crystal  system  theory  remark  result
monoclinic (P21/c) HfO2 with Al on 12.5% of the cation sites and compensating vacancies on 3.12% of the O sites, with the dopants filling adjacent cation planes in turn, normal to the polar phase's a axis  stress-free, Hf28Al4O62 cell  HSE06 on r2SCAN+rVV10 geometries  not checked against measurements  theoretical band gap (counting any defect levels) 5.66 eV
polar orthorhombic (Pca21) ZrO2 with Mg on 3.12% of the cation sites and compensating vacancies on 1.56% of the O sites  (111) film at -2% biaxial strain, one quasi-random Zr31MgO63 cell  HSE06 on r2SCAN+rVV10 geometries  not checked against measurements  theoretical band gap (counting any defect levels) 5.17 eV
Si-substituted Pbca Hf0.5Zr0.5O2 (antipolar orthorhombic), Si/(all cations) = 6.25%  epitaxial constraint: polar phase (111), biaxial strain -1%, orientation of lowest energy for this phase, 1 SQS, Hf15Zr15Si2O64  HSE06 on r2SCAN+rVV10 geometries  not checked against measurements  theoretical band gap (counting any defect levels) 5.29 eV
Pca2₁ HfO2 with 3.12% Ca on cation sites, compensated by vacancies on 1.56% of O sites  Hf31CaO63 SQS (one configuration), (001) film strained biaxially by +1%, collective polarization reversal with role reversal of polar and spacer layers  HSE06 on r2SCAN+rVV10 geometries  -  theoretical band gap (at the transition state) 5.19 eV
rock-salt ZnO co-doped with 8.33 at.% Li and 8.33 at.% Ga (cation basis)  fully relaxed, single Zn40Li4Ga4O48 SQS  r2SCAN+rVV10  the same calculation in HSE06 missed its lab check  theoretical band gap (counting any defect levels) 1.75 eV
Pca2₁ ZrO2 with 9.38% Ba on cation sites, compensated by vacancies on 4.69% of O sites  fully relaxed, single Zr29Ba3O61 SQS  HSE06 on r2SCAN+rVV10 geometries  not checked against measurements; the polar phase is strongly distorted  theoretical band gap (counting any defect levels) 5.21 eV
Ti-substituted Pbca Hf0.5Zr0.5O2 (antipolar orthorhombic), Ti/(all cations) = 18.8%  fully relaxed, single Hf13Zr13Ti6O64 SQS  HSE06 on r2SCAN+rVV10 geometries  not checked against measurements  theoretical band gap (counting any defect levels) 4.30 eV
cubic zinc-blende Ga0.75Sc0.25N with 8.33% of the cations substituted by Lu  fully relaxed, single Ga32Sc12Lu4N48 SQS  r2SCAN  the same calculation in HSE06 missed its lab check  theoretical band gap (counting any defect levels) 2.72 eV
Pca2₁ HfO2 with 6.25% Gd on cation sites, compensated by vacancies on 1.56% of O sites  zero stress, one Hf30Gd2O63 SQS supercell, best unconstrained minimum-energy path found for switching 32 f.u.  HSE06 on r2SCAN+rVV10 geometries  4f levels left out  theoretical band gap (at the transition state) 5.04 eV
α-PbO2-type polymorph of TiO2 with 1 substitutional Te (Ti site) per 16 TiO2 units  unstressed C2 phase  HSE06 on r2SCAN+rVV10 geometries  not checked against measurements; the α-PbO2-type cell's phonons weren't tested  theoretical band gap 2.57 eV
monoclinic (P21/c) HfO2 with Ta on 6.25% of the cation sites and N on 3.12% of the anion sites  stress-free, one quasi-random Hf30Ta2O62N2 cell  HSE06  not checked against measurements  theoretical band gap (counting any defect levels) 5.00 eV
rutile-phase TiO2 doped substitutionally with 2 Y in place of Ti and interstitially with 2 Li per 8 formula units  lowest arrangement found, stress-free, space group Ima2  DD-PBE0 on r2SCAN+rVV10 geometries  not checked against measurements  theoretical band gap 4.35 eV
B-substituted Al0.75Sc0.25N in the rocksalt structure (B cation-site fraction 12.5%)  fully relaxed, single Al30Sc12B6N48 SQS  r2SCAN+rVV10  the same calculation in HSE06 missed its lab check  theoretical band gap (counting any defect levels) 2.35 eV
2 QL α-In2Se3 film (AcBbA BcCaB from bottom to top, four-coordinate sides face to face)  -2% equibiaxial strain, bottom-up stacking notation, uppercase anions  HSE06 on r2SCAN+rVV10 geometries  not checked against measurements; a layer's own planes slip at some shifts, so it may keep its form only by symmetry  theoretical band gap 1.32 eV
antipolar orthorhombic (Pbca) Hf0.5Zr0.5O2 with Al on 6.25% of the cation sites and compensating vacancies on 1.56% of the O sites  clamped to the polar phase's (111) plane at -2% biaxial strain, in its own lowest orientation, one quasi-random Hf15Zr15Al2O63 cell  HSE06 on r2SCAN+rVV10 geometries  not checked against measurements  theoretical band gap (counting any defect levels) 5.04 eV
vacancy-compensated Ca-doped wurtzite Al0.67Sc0.33N (Ca on 12.5% of cation sites, vacancies on 4.17% of N sites)  zero stress, one Al26Sc16Ca6N46 SQS supercell, best unconstrained minimum-energy path found for switching 48 f.u.  HSE06 on r2SCAN+rVV10 geometries  -  theoretical band gap (at the transition state) 2.29 eV